Computed values

the Al-terminated θ-CuAl2(110) / 3 atomic planes of N-terminated rock-salt TiN(111) / Al-terminated θ-CuAl2(110) junction (layers given from bottom to top, coincidence supercell of 7:19:7 surface cells, strain ≤ 1.8%, close-packed directions rotated by 10° then 10° from one crystal to the next) was studied in DFT-r2SCAN (remark: this method missed its lab check; an idealized interface; a layer is distorted or partly rebuilt; a lower structure may exist), where its Wad (TiN/upper CuAl2) equals 1.75 J m⁻². Within RPBE, the bcc Mo(110) / 9 atomic planes of O-terminated monoclinic MoO2(010) / bcc Mo(110) junction (layers given from bottom to top, coincidence supercell of 12:3:12 surface cells, strain ≤ 2.8%, close-packed directions rotated by 12° then 12° from one crystal to the next) (remark: the same calculation in r2SCAN missed its lab check; an idealized interface; a layer is distorted or partly rebuilt; a lower structure may exist) is found to have a Dupré work of adhesion WA between MoO2 and the Mo beneath it of 2.18 J m⁻². Within DFT-PBEsol, the C11b MoSi2(110) / 4 atomic planes of bcc W(110) / C11b MoSi2(110) junction (layers given from bottom to top, coincidence supercell of 4:10:4 surface cells, strain ≤ 0.7%, close-packed directions rotated by 4° then 4° from one crystal to the next) (remark: the same calculation in r2SCAN missed its lab check; an idealized interface) is found to have an interfacial work of adhesion between W and the overlying MoSi2 of 4.77 J m⁻².